We ran scalar-relativistic r2SCAN on a single gas-phase pair of neutral Ge and Tc atoms (state: lowest found, energy reference: free atoms) (remark: not checked against measurements) and found that its V(r = 0.3 Å) is 8673.0 eV, its V(r = 0.35 Å) is 5818.5 eV, its V(r = 0.4 Å) is 4030.2 eV, its V(r = 0.45 Å) is 2904.7 eV, its V(r = 0.5 Å) is 2123.5 eV and its V(r = 0.6 Å) is 1112.5 eV.
We ran r2SCAN molecular dynamics on the recoil ejection of O from the surface of initially clean TiN(100) with 5.6 O atoms added per nm² (T = 0 K, cell area A = 0.71 nm², outward recoil ⊥ surface, outermost O bound to 2 substrate Ti atoms) (remark: not checked against measurements) and found that its residual outward Ek of escaped O (est., E_recoil = 9.942 eV) is 0.38 eV and its residual outward Ek of escaped O (est., E_recoil = 12.37 eV) is 3.05 eV.
When N bound to a monovacancy in Ir (space group Fm-3m, #225) (equilibrated vacancies, P_N₂ = 1 bar, provided no compound phase forms) is calculated with r2SCAN+rVV10 on rescaled r2SCAN geometries (remark: not checked against measurements), the base-10 logarithm of the solid solubility of nitrogen at 100 °C in atoms per matrix atom is -54.6, the base-10 logarithm of the solid solubility of nitrogen at 400 °C in atoms per matrix atom is -31.8 and the base-10 logarithm of the solid solubility of nitrogen at 800 °C in atoms per matrix atom is -21.2.
When the reactant complex of the gas-phase oxidative addition Ru(tmm)(CO)2 + Si2H6 → Ru(SiH3)2(tmm)(CO)2 (singlet; tmm: trimethylenemethane) is calculated with ωB97M-V//ωB97X-D3(BJ) (remark: not checked against measurements), the 298 K enthalpy referenced to the isolated reactants is -117.6 kJ mol⁻¹.